Computed values

rock-salt CrN, Sc incorporated on the Cr sublattice, 1 of 16 replaced by PBEsol+DMFT (remark: not the ground state) => largest screened d-shell local moment in the paramagnetic phase 2.791 Bohr magnetons, largest equal-time local magnetic moment of any d shell 3.011 Bohr magnetons
orthorhombic Fe$_6$AlSi$_5$(001) surface (Immm, orthorhombic), thickness t = 5.8 Å by LDA (remark: doubtful: it includes the strain energy of another functional's geometry) => surface energy per unit area 2.71 J/m²
tetragonal Ga$_2$S$_2$Se (I4$_1$md, tetragonal), neutral missing Ga atom, supercell size: 40 atoms by HISS => computed widest band gap in the vicinity of the Fermi level 2.182 eV, computed E$_{gap}$ (HOMO-LUMO) 2.182 eV, total spin moment per cell 1 Bohr magnetons, largest atomic spin magnetic moment 0.360 Bohr magnetons
MnNiSTe (R3m), sheet, 1 layer by LDA (remark: doubtful) => work function Φ 4.88 eV
Zr2C (C2/m) by r2SCAN => average DOS within approximately ±0.4 eV of the Fermi level 0.552 states/eV per atom
Mg3Zn5Se4Te4 (Pm), Sb substituting for Te (site 3 of 4), 1 in 8 by MACE-MPA-0+D3(BJ) (machine-learned potential) => substitution energy E$_{sub}$ 1.49 eV
monoclinic CeRuSn(001) surface (C2/m, monoclinic), thickness t = 19.2 Å by SevenNet-l3i5 (machine-learned potential) => surface energy per unit area 0.93 J/m²
monoclinic Pd$_5$Au$_2$Zn$_2$(010) surface (C2/m, monoclinic), thickness t = 6.0 Å by PBEsol => surface energy per unit area 1.66 J/m²
orthorhombic ZrTa$_2$C(100) surface (Cmmm, orthorhombic), thickness t = 4.8 Å by PBEsol+SOC => average DOS within approximately ±0.2 eV of the Fermi level 1.162 states/eV per atom
V2WGe6 (C222) by r2SCAN => ρ$_{calc}$ 9.087 g/cm³, avg. NN distance r$_{NN}$ 2.581 Å, unit-cell edge length a 4.810 Å, b-axis lattice constant 8.323 Å, lattice constant c 6.587 Å, average distance d$_{avg}$ from Ge to the 10 nearest atoms 2.704 Å
orthorhombic K$_2$AuAgO$_4$ (Amm2, orthorhombic) by vdW-DF3-opt2 => computed direct band gap 1.278 eV
monoclinic TiCo$_2$Se$_3$ (P2$_1$/m, monoclinic), sheet, number of layers: 2 by r2SCAN+rVV10 => average DOS within approximately ±0.2 eV of the Fermi level 0.293 states/eV per atom, spin polarisation near the Fermi level -67.63 %, largest atomic spin magnetic moment 1.925 Bohr magnetons
Cs4Cl3F (Pm-3m) by PBEsol => ρ$_{calc}$ 3.568 g/cm³, avg. NN distance r$_{NN}$ 3.368 Å, unit-cell edge length a 6.737 Å, average distance d$_{avg}$ from F to the 6 nearest atoms 3.368 Å, average distance d$_{avg}$ from Cl to the 6 nearest atoms 3.368 Å
Ca2MgZn4Ge3 (P-4m2) by PBEsol => average DOS within approximately ±0.4 eV of the Fermi level 0.223 states/eV per atom
CaHfV2O8 (I-4m2) by PET-OMAD-S (machine-learned potential) => c$_{44}$ 42.78 GPa, Poisson's ratio (Hill) 0.335, isotropic aggregate V$_P$ 6.555 km/s, polycrystalline transverse sound velocity 3.267 km/s, Debye temperature (elastic) 472.6 K
NiAs-type SnCu (P63/mmc), In substituting for Sn, 25% In by WC => average DOS within approximately ±0.4 eV of the Fermi level 0.315 states/eV per atom
rhombohedral TaVCrC$_2$(11$\bar{2}$0) surface (R3m, rhombohedral), thickness t = 7.4 Å by PBEsol => magnetic moment per atom 0.17 μ_B/atom
orthorhombic Zn$_2$SnSiN$_4$ (Pmn2$_1$, orthorhombic), Bi incorporated on the Si sublattice, 1 of 4 replaced by HSE06 (remark: doubtful: it includes the strain energy of another functional's geometry) => substitution energy E$_{sub}$ 7.19 eV
hexagonal WMoS$_3$Se (P$\bar{6}$m2, hexagonal) by HSE06+D3(BJ) => computed widest band gap in the vicinity of the Fermi level 0.904 eV, computed E$_{gap}$ (HOMO-LUMO) 0.904 eV
V4InGaC2 (P-6m2) by r2SCAN+rVV10 (remark: doubtful: it includes the strain energy of another functional's geometry) => E$_{form}$ -0.54 eV/atom
monoclinic Sc$_4$GeO$_8$(100) surface (C2/m, monoclinic), thickness t = 10.1 Å by HSEsol => computed direct band gap 5.700 eV
trigonal Ba$_2$Pt$_3$Zn$_6$ (P31m, trigonal) by LDA => average DOS within approximately ±0.4 eV of the Fermi level 0.379 states/eV per atom
monoclinic AgCdGaTe$_2$Se (Cc, monoclinic) by HSE06 => computed band-gap energy 0.98 eV
rhombohedral V$_3$Cr$_4$ (R$\bar{3}$, rhombohedral), Mn incorporated on the Cr sublattice (next to 8 Cr), 1 of 16 replaced by r2SCAN => average DOS within approximately ±0.4 eV of the Fermi level 0.794 states/eV per atom